DFT results

The (11-20) surface of HfPd4Al3 in R-3m (8.8 Å film) was studied in GGA-PBEsol, where its specific surface energy equals 1.5 J/m^2.
Within r²SCAN, the La3Pd (100) surface in Pnma (10.8 Å film) is found to have a specific surface energy of 0.9 J/m^2.
the GaSb (100) surface in I-4m2 (13.6 Å film) was studied in HSE (remark: doubtful: it includes the strain energy of another functional's geometry), where its specific surface energy equals 0.4 J/m^2.
ordered ZrSi0.5Ge0.5O4 in I-4m2 was studied in GGA-PBEsol, where its bulk modulus B equals 212 GPa.
Within DFT-LDA, a tellurium-for-iridium substitution in rutile-type IrO2 (1 in 16) is found to have a density of states within about 0.4 eV of the Fermi energy of 0.462 states/eV per atom.
Within DFT-LDA, the InAuCuBi (11-20) surface in P3m1 (8.7 Å film) (remark: doubtful: it includes the strain energy of another functional's geometry) is found to have a specific surface energy of 0.9 J/m^2.
the Mg4AgIn5 (110) surface in P4/mmm (6.8 Å film) was studied in HSE03, where its work function Φ equals 3.9 eV.
the BaTeS3 (001) surface in Pnma (5.5 Å film) was studied in PET-MAD-S 1.6 (machine-learned potential), where its specific surface energy equals 0.3 J/m^2.
Si4GeCSn2 in Pm was studied in GGA-PBEsol, where its density of states within about 0.4 eV of the Fermi energy equals 0.170 states/eV per atom.
A molybdenum-for-germanium substitution in MgAgAs-type TiPtGe (1 in 8) was studied in PBEsol+DMFT, where its largest persistent d-electron local moment in the paramagnet equals 1.097 Bohr magnetons and its max. instantaneous d moment equals 2.073 Bohr magnetons.
Within HSE, Ga substituting for Pt in PtAg3 in P-6m2 (1 in 9) (remark: doubtful: it includes the strain energy of another functional's geometry) is found to have a ΔE_sub of -0.6 eV.
Within r²SCAN+rVV10, a 2D sheet of Cu2TeBr6 in R-3 (2 layers) is found to have an EA of 4.4 eV.
Within DFT-LDA, Tl2S2Te in Cmc21 (remark: doubtful: it includes the strain energy of another functional's geometry) is found to have a ΔHf of -0.2 eV/atom.
SrSn2Te3 in Pmc21 was studied in BEEF-vdW (remark: doubtful), where its direction-averaged hole mass mh (harmonic mean) equals 0.321 m_e.
A gold-for-silicon substitution in SiC2N4 in Pn-3m (1 in 8) was studied in vdW-DF2 (remark: doubtful: it includes the strain energy of another functional's geometry), where its ΔE_sub equals 9.6 eV.
Within GGA-PBEsol, Hf2ZnN in R-3m is found to have a Debye temperature from elastic constants of 360.8 K.